{"formula": "orthorhombic Ba2InO5Y", "sg": "Cmc21", "case": "electrons in the conduction band", "xc": "r²SCAN + SOC", "Seebeck coefficient (1e+18 cm⁻³ doping, 900 K) [μV K⁻¹]": -529, "Seebeck coefficient (1e+19 cm⁻³ doping, 900 K) [μV K⁻¹]": -332, "Seebeck coefficient (1e+20 cm⁻³ doping, 900 K) [μV K⁻¹]": -153}
{"formula": "HoBi", "sg": "Fm-3m", "case": "electrons", "xc": "r²SCAN + SOC", "remark": "The undoped crystal's own electrons and holes change the coefficient by 10 μV/K or more up to 10²¹ per cm³ at 300 K, up to 10²¹ at 600 K and up to 10²¹ at 900 K, and the second set's often at heavier doping and lower temperature too. Those values hang on the overlap, and on giving electrons and holes the same relaxation time. r2SCAN can close a real gap. In the DFT code and without spin-orbit coupling, HSE06 gives these bands no gap", "Seebeck coefficient (1e+18 cm⁻³ doping, 600 K) [μV K⁻¹]": -12, "Seebeck coefficient (1e+19 cm⁻³ doping, 600 K) [μV K⁻¹]": -12, "Seebeck coefficient (1e+20 cm⁻³ doping, 600 K) [μV K⁻¹]": -13, "Seebeck coefficient (1e+21 cm⁻³ doping, 600 K) [μV K⁻¹]": -17}